DFT results

Compound; Symmetry; Case; Theory; Remark; Result
simple cubic Sb; -; r²SCAN geometry; r2SCAN meta-GGA; "without dispersion, so weakly bound layers or chains may lie too far apart; the lattice has imaginary phonons at 295 K in one or more functionals"; "areal ballistic conductance for transport normal to the (001) plane 0.878 ×10¹⁵ S/m²; areal ballistic conductance for transport normal to the (110) plane 1.05 ×10¹⁵ S/m²; areal ballistic conductance for transport normal to the (111) plane 1.16 ×10¹⁵ S/m²"
HfIrGe; Pnma; r2SCAN-relaxed structure, b < a < c; r2SCAN + spin-orbit coupling; -; "areal ballistic conductance for transport normal to the (001) plane 0.392 ×10¹⁵ S/m²; areal ballistic conductance for transport normal to the (100) plane 0.320 ×10¹⁵ S/m²; areal ballistic conductance for transport normal to the (010) plane 0.342 ×10¹⁵ S/m²; areal ballistic conductance for transport normal to the (110) plane 0.331 ×10¹⁵ S/m²; areal ballistic conductance for transport normal to the (101) plane 0.375 ×10¹⁵ S/m²; areal ballistic conductance for transport normal to the (011) plane 0.372 ×10¹⁵ S/m²"